Br3Ca2SbYb in P4/mmm, no. 123 by r²SCAN+rVV10 -> principal component of the electric field gradient at the calcium site -4.54 ×10²¹ V/m², electric field gradient asymmetry η at the calcium nucleus 0.01, magnitude of the Ca quadrupole coupling constant 4.48 MHz, highest nuclear quadrupole resonance frequency of calcium 0.960 MHz, principal component of the electric field gradient at the antimony site 0.125 ×10²¹ V/m², electric field gradient asymmetry η at the antimony nucleus 0.00
AgCl4Co in P2/c, no. 13 by r²SCAN+U+rVV10 -> principal component of the electric field gradient at the silver site -7.65 ×10²¹ V/m², electric field gradient asymmetry η at the silver nucleus 0.22, principal component of the electric field gradient at the cobalt site 8.98 ×10²¹ V/m², electric field gradient asymmetry η at the cobalt nucleus 0.06, magnitude of the Co quadrupole coupling constant 91.2 MHz, highest nuclear quadrupole resonance frequency of cobalt 19.5 MHz
Ba6S4Sb in Cmcm, no. 63 by r²SCAN+rVV10 -> principal component of the electric field gradient at the antimony site -13.2 ×10²¹ V/m², electric field gradient asymmetry η at the antimony nucleus 0.43, magnitude of the Sb quadrupole coupling constant 174 MHz, highest nuclear quadrupole resonance frequency of antimony 50.4 MHz
Co2PaSc2 in Immm, no. 71 by DFT (r2SCAN) -> principal component of the electric field gradient at the scandium site -1.70 ×10²¹ V/m², electric field gradient asymmetry η at the scandium nucleus 0.11, magnitude of the Sc quadrupole coupling constant 9.07 MHz, highest nuclear quadrupole resonance frequency of scandium 1.94 MHz, principal component of the electric field gradient at the cobalt site 4.60 ×10²¹ V/m², electric field gradient asymmetry η at the cobalt nucleus 0.97
C15H13ClN2O2S in P-1, no. 2 by r²SCAN+rVV10 -> principal component of the electric field gradient at the sulfur site 20.3 ×10²¹ V/m², electric field gradient asymmetry η at the sulfur nucleus 0.89, magnitude of the S quadrupole coupling constant 34.1 MHz, highest nuclear quadrupole resonance frequency of sulfur 19.2 MHz, principal component of the electric field gradient at the chlorine site 36.3 ×10²¹ V/m², electric field gradient asymmetry η at the chlorine nucleus 0.19
CuLa8Rh5 in I-4, no. 82 by DFT (r2SCAN) -> principal component of the electric field gradient at the copper site -6.30 ×10²¹ V/m², electric field gradient asymmetry η at the copper nucleus 0.00, magnitude of the Cu quadrupole coupling constant 33.5 MHz, highest nuclear quadrupole resonance frequency of copper 16.8 MHz
At6Cs2LiYb in Fm-3m, no. 225 by r²SCAN+rVV10 -> principal component of the electric field gradient at the cesium site 0.02 ×10²¹ V/m², principal component of the electric field gradient at the lithium site 0.01 ×10²¹ V/m², principal component of the electric field gradient at the astatine site 27.4 ×10²¹ V/m², electric field gradient asymmetry η at the astatine nucleus 0.00
Ac2Se6Tl2Zr in C2/m, no. 12 by r²SCAN+rVV10 -> principal component of the electric field gradient at the thallium site -5.66 ×10²¹ V/m², electric field gradient asymmetry η at the thallium nucleus 0.13, principal component of the electric field gradient at the actinium site 12.2 ×10²¹ V/m², electric field gradient asymmetry η at the actinium nucleus 0.18, principal component of the electric field gradient at the zirconium site -0.86 ×10²¹ V/m², electric field gradient asymmetry η at the zirconium nucleus 0.39
Ni2CoGe in I4/mmm by DFT (r2SCAN) -> principal component of the electric field gradient at the cobalt site 0.54 ×10²¹ V/m², electric field gradient asymmetry η at the cobalt nucleus 0.00, magnitude of the Co quadrupole coupling constant 5.48 MHz, highest nuclear quadrupole resonance frequency of cobalt 1.17 MHz, principal component of the electric field gradient at the germanium site -0.32 ×10²¹ V/m², electric field gradient asymmetry η at the germanium nucleus 0.00
Ba2F8Hf in Pnma, no. 62 by DFT (r2SCAN) -> principal component of the electric field gradient at the hafnium site 11.5 ×10²¹ V/m², electric field gradient asymmetry η at the hafnium nucleus 0.73, magnitude of the Hf quadrupole coupling constant 937 MHz, highest nuclear quadrupole resonance frequency of hafnium 189 MHz
K2MgO6Pd2 in C2/m, no. 12 by DFT (r2SCAN) -> principal component of the electric field gradient at the potassium site -5.13 ×10²¹ V/m², electric field gradient asymmetry η at the potassium nucleus 0.02, magnitude of the K quadrupole coupling constant 7.49 MHz, highest nuclear quadrupole resonance frequency of potassium 3.74 MHz, principal component of the electric field gradient at the magnesium site 1.26 ×10²¹ V/m², electric field gradient asymmetry η at the magnesium nucleus 0.03
C10H28Co2N2O18 in P-1 by r²SCAN+U+rVV10 -> principal component of the electric field gradient at the nitrogen site 4.00 ×10²¹ V/m², electric field gradient asymmetry η at the nitrogen nucleus 0.06, magnitude of the N quadrupole coupling constant 1.98 MHz, highest nuclear quadrupole resonance frequency of nitrogen 1.51 MHz, principal component of the electric field gradient at the cobalt site -12.2 ×10²¹ V/m², electric field gradient asymmetry η at the cobalt nucleus 0.52
Ag2ZnSnS4 in I-4 by DFT (r2SCAN) -> principal component of the electric field gradient at the zinc site -0.29 ×10²¹ V/m², electric field gradient asymmetry η at the zinc nucleus 0.00, magnitude of the Zn quadrupole coupling constant 0.847 MHz, highest nuclear quadrupole resonance frequency of zinc 0.254 MHz, principal component of the electric field gradient at the tin site -0.67 ×10²¹ V/m², electric field gradient asymmetry η at the tin nucleus 0.00
F4GdK in Pnma, no. 62 by DFT (r2SCAN) -> principal component of the electric field gradient at the potassium site 1.63 ×10²¹ V/m², electric field gradient asymmetry η at the potassium nucleus 0.95, magnitude of the K quadrupole coupling constant 2.38 MHz, highest nuclear quadrupole resonance frequency of potassium 1.36 MHz, principal component of the electric field gradient at the gadolinium site -4.26 ×10²¹ V/m², electric field gradient asymmetry η at the gadolinium nucleus 0.79
SrGdAl3O7 in Cmm2 by DFT (r2SCAN) -> principal component of the electric field gradient at the strontium site -7.29 ×10²¹ V/m², electric field gradient asymmetry η at the strontium nucleus 0.43, magnitude of the Sr quadrupole coupling constant 53.8 MHz, highest nuclear quadrupole resonance frequency of strontium 8.83 MHz, principal component of the electric field gradient at the gadolinium site -26.2 ×10²¹ V/m², electric field gradient asymmetry η at the gadolinium nucleus 0.33
Ti(HAsO4)2·H2O in P21/c, no. 14 by r²SCAN+rVV10 -> principal component of the electric field gradient at the titanium site -0.43 ×10²¹ V/m², electric field gradient asymmetry η at the titanium nucleus 0.67, magnitude of the Ti quadrupole coupling constant 2.56 MHz, highest nuclear quadrupole resonance frequency of titanium 0.522 MHz